DFT results

## fluorite CaF2, In_i, in the lowest form on its migration path
DFT-r2SCAN results
remark: depends on the cell's size; a rival form or path lies close; not checked against measurements
lowest principal value of the elastic dipole (positive if it expands the crystal) (charge +1, Fermi level at the valence band top): 16.5 eV
middle principal value of the elastic dipole (positive if it expands the crystal) (charge +1, Fermi level at the valence band top): 16.5 eV
highest principal value of the elastic dipole (positive if it expands the crystal) (charge +1, Fermi level at the valence band top): 18.8 eV

## NiSi2 (space group Fm-3m), Ga in solid solution, rich limits set by the pure elements or spontaneous vacancies, ignoring other compounds
RPBE on r2SCAN geometries results
remark: not checked against measurements
equilibrium activation energy of diffusion as an interstitial, from its most stable site (Ni-rich): 5.46 eV
equilibrium activation energy of diffusion as an interstitial, from its most stable site (Si-rich): 4.99 eV

## first transition state for cleavage of the Si–O bond in the SiO2 cluster model Si(OH)3-OSi(OH)2F by HF2⁻ in aqueous solution, 3 further explicit waters, etchant at 1 mol/L, associative path; at this point: Si-F forms
ωB97M-V/SMD//B3LYP-D4 results
Si-O Wiberg bond order (bond to the leaving group): 0.68
intrinsic atomic orbital charge on the central Si: 1.93 e
intrinsic atomic orbital charge on the leaving O: -1.02 e
Si-F Wiberg bond order (forming bond): 0.20

## Al,Ta-codoped polar orthorhombic HfO2 (Pca2₁) with 6.25% Al and 6.25% Ta on the cation sites, clamped to the polar phase's (001) plane at 0% biaxial strain, in its own lowest orientation, one quasi-random Hf28Al2Ta2O64 cell
DFT (LDA) results
remark: not checked against measurements
shortest edge of the pseudocubic cell: 4.941 Å
middle edge of the pseudocubic cell: 4.976 Å
longest edge of the pseudocubic cell: 5.178 Å

## antipolar Pbca phase of Hf0.5Zr0.5O2 with uncompensated oxygen vacancies at 3.12% of the oxygen sites, clamped to the polar phase's (001) plane at -2% biaxial strain, in its own lowest orientation, one quasi-random Hf16Zr16O62 cell
DFT-PBEsol results
remark: not checked against measurements
shortest edge of the pseudocubic cell: 4.935 Å
middle edge of the pseudocubic cell: 5.134 Å
longest edge of the pseudocubic cell: 5.232 Å

## gaseous SbH(NEtMe)2, name: bis(ethylmethylamido)hydridoantimony
ωB97X-D3(BJ) results
Sb-H distance (center to ligand): 1.708 Å
Sb-N distance (center to ligand): 2.017 Å
smallest H-Sb-N angle: 91 degrees
largest H-Sb-N angle: 92 degrees
N-Sb-N angle: 106 degrees

## cubic SrTiO3 (space group Pm-3m), Ge on Ti's site
DFT-HSE06 results
remark: a further charge may be stable
only stable charge: 0.00 e

## reaction HfCp(NH)Cl* → HfCpCl* + NH* on Hf/N-terminated HfN(100)
harmonic transition-state theory on optB88-vdW//rev-vdW-DF2 results
remark: the same calculation in rev-vdW-DF2 missed its lab check on barriers
log10 of the forward rate constant in s⁻¹ (200 °C): -8.7
log10 of the forward rate constant in s⁻¹ (300 °C): -4.8
log10 of the forward rate constant in s⁻¹ (400 °C): -2.1
log10 of the backward rate constant in s⁻¹ (300 °C, per site at unit coverages): 8.0

## hydroxylated α-cristobalite SiO2(101) (single silanols, 4.9 OH/nm²), band of the Si-O stretch of O bonded to Hf and Si (mixed with the Hf-O stretch of O bonded to Hf and Si; one mode per cell) at the reacting site after the step O-Hf(NEtMe)(OH)2* + H2O → O-Hf(OH)3* + HNEtMe (earlier: Hf(NEtMe)4 binds at O-H and loses NEtMe as HNEtMe, then H2O replaces the grafted group's NEtMe with OH, releasing HNEtMe (twice)), 1.6 nm² cell
DFT-PBEsol results
remark: the product may have lower forms
mean length of the stretching bonds: 1.619 Å

## gaseous Pt(OH)(acac)⁺, cation of: (acetylacetonato)(hydroxo)platinum
ωB97M-V//ωB97X-D3(BJ) results
ground-state spin multiplicity: 2

## single Pd adatom at a triangular-microfacet step edge (B step) on the (111) face of Al
RPBE results
remark: the adatom is metastable, as it's lower once it enters or rearranges the surface
energy at the step's foot relative to the terrace: -0.750 eV

## reaction Ir(Me-amd)(CO)2* → Ir(Me-amd)(CO)* + CO* on Ir(111) precovered with 5.0 C2H5 per nm², 1.61 nm² cell, Me-amd: N,N'-dimethylacetamidinate
harmonic transition-state theory on optB88-vdW//rev-vdW-DF2 results
remark: the same calculation in rev-vdW-DF2 missed its lab check on clean surfaces' barriers; may be too fast, as any rise to the separated fragments isn't counted
log10 of the forward rate constant in s⁻¹ (200 °C): 9.7
log10 of the forward rate constant in s⁻¹ (300 °C): 10.4
log10 of the forward rate constant in s⁻¹ (400 °C): 10.9
log10 of the reaction probability per collision from the gas (300 °C, if the layer doesn't block it): -0.4